First-principles data

Calculations on a Ga atom (bonded to 4 O at 1.84 to 1.90 Å) in Ga-Zn-O in the amorphous phase (Ga:Zn at. ratio 2:1) (quenched sample no. 8, free of defects) with LAK on r2SCAN geometries (remark: such values missed their lab check; a learned potential made the glass) yield a ⁷¹Ga quadrupolar coupling constant C_Q of 19.2 MHz.

Calculations on the recoil ejection of SiH from the surface of (100) silicon substrate, originally bare with buckled dimers in a p(2×2) pattern, that has taken up 6.8 × 10¹⁴ H atoms cm⁻² (COM kick to SiH along the outward normal, 3 Si-Si bonds to slab, group's Si at depth 1.40 Å from topmost atom, A$_{cell}$ = 1.18 nm², T = 0 K) with r2SCAN yield an average Si-Si bond length to the surface before the kick of 2.38 Å, a Si-H bond length within the group before the kick of 1.49 Å and a net Bader (AIM) charge on the group in the pre-recoil state of -0.01 e.

With ωB97M-V/SMD//B3LYP-D4, we obtain for the formation of AlCl2(OOH)(H2O) and Al(OH)2(NH2)(H2O) from H2O2 and Al(OH)2(NHAlCl2(H2O))(H2O) in aqueous solution (1 M undissociated species in pure water, implicit solvent only) (remark: checked against only a few measurements) a Gibbs free energy of reaction at 25 °C of -8.7 kJ/mol and a reaction energy (electronic, no ZPE or thermal corrections) of 3.6 kJ/mol.

Calculations on an In atom (bonded to 5 O and 1 H; to 5 O without the defect; 2.11 Å from the defect) at an O vacancy holding two H (charge 0; as two H on metals; the missing O was bonded to 3 In and 1 Ga; nearest metals Ga at 1.9 Å, In at 2.3 Å, In at 2.4 Å, In at 2.8 Å and Zn at 3.3 Å) in amorphous InGaZnO4 of low density (5.53 g/cm³) with LAK on r2SCAN geometries (remark: such values missed their lab check, which had only other elements; a learned potential made the glass; includes a lasting rearrangement of the glass) yield a ¹¹⁵In quadrupolar coupling constant C_Q of 271 MHz.

With ωB97X-D3(BJ), we obtain for the reactant complex of the gas-phase ligand exchange Hf(CH3)3F + Al(CH3)3 → Hf(CH3)4 + Al(CH3)2F (singlet) a C–Al Mayer BO (additional inter-reactant bond) of 0.75 and a net Hirshfeld charge on the first reactant moiety of -0.08 e.

Calculations on a Si–Zn defect pair (SiAs–ZnGa) in gallium monoarsenide (GaAs) (charge -1, spin 1/2, about C3v symmetry, nucleus: Ga with 1 Si at 2.38 Å and 3 As at 2.46 to 2.49 Å, 2.38 Å from the atom with the most spin, mean of 3 alike) with DD-PBE0 on HSE06 geometries yield a net unpaired spin inside the atomic Voronoi polyhedron of 0.014 electrons.

Calculations on the reactant complex of the gas-phase abstraction by CH$_3$ from Hf(N(CH$_3$)$_2$)4, giving Hf(CH$_3$NCH$_2$)(N(CH$_3$)$_2$)3 and CH$_4$ (multiplicity = 2) with ωB97M-V//ωB97X-D3(BJ) (remark: not checked against measurements) yield an enthalpy change from the free reactants at 298 K of -9.4 kJ/mol.

Calculations on the aqueous cleavage of the Si-C bond of SiF3-CH2F (a cluster model of a low-k film, as made or after a plasma) by HF (3 further explicit waters, etchant at 1 mol/L, associative path) with LC-ωPBE-D3(BJ)/SMD//B3LYP-D4 (remark: this method missed its lab check; the change with temperature is unreliable) yield a per-bond log10 TST rate (rate in s⁻¹) for 1 M etchant at T = 80 °C of -7.4.

With r2SCAN+rVV10, we obtain for the band of the bend of OH bonded to Al (mixed with the antisymmetric Al-O stretch of OH bonded to three Al; the lower in wavenumber of 2 such; one mode per cell) at the reacting site before the step O-H* + HfCl4 → O-HfCl3* + HCl on a-Al$_2$O$_3$ (7.2 OH/nm²) (1.1 nm² surface cell) (remark: not checked against measurements; one small patch, and a learned potential made the glass; other bonds also changed, which the equation doesn't show; less sure, as it couples to atoms that were held) an IR intensity per cell with the field normal to the surface of 64 km/mol.

Calculations on Lu-doped polar orthorhombic Hf$_{0.5}$Zr$_{0.5}$O$_2$ (Pca2₁) with Lu on 6.25% of cation sites and charge-compensating vacancies on 1.56% of O sites (epitaxially strained to the (001) plane of the polar phase at 0% biaxial strain, in its own lowest-energy orientation, single Hf$_{15}$Zr$_{15}$Lu$_2$O$_{63}$ SQS) with HSE06 on r2SCAN+rVV10 geometries (remark: not checked against measurements) yield a shift of the highest occupied level from its position in the polar Pca2_1 film, using anion alignment of 0.00 eV and a CBM relative to the polar Pca21 film's CBM, anion-aligned of 0.00 eV.

Calculations on a Zr–O defect pair (Zr$_{Si}$–O$_{i}$) in alpha-quartz silicon(IV) oxide (total magnetization (μB): 1 for q = -1, 0 for q = -2, metastable minimum for q = -2) with HISS (remark: such values missed their lab check) yield a vertical luminescence energy for conduction-band electron capture, initial defect charge -1 of 1.46 eV, a vertical photoionization energy for electron emission from charge state -2 of 6.35 eV, a vertical emission energy for radiative hole capture at charge state -2 of 2.62 eV and a vertical photoionisation energy for hole release from charge state -1 of 7.51 eV.

Calculations on an F atom (bonded to Zn of the surface) of reacted ClF3 (split into ClF2 (on O and Zn) and F (on Zn)) on ZnO(10$\bar{1}$0) (wurtzite), fluorinated, 11.9 F per square nanometre (coverage 0.75 × 10¹⁴ cm⁻²) with PBEsol ΔSCF on r2SCAN+rVV10 geometries (remark: not checked against measurements; the surface is metastable, as it has a lower form; other products may be lower) yield a F 1s core-electron binding-energy shift relative to molecular ClF$_3$ in the gas phase, F bound to Cl, mean over 3 atoms of -3.02 eV.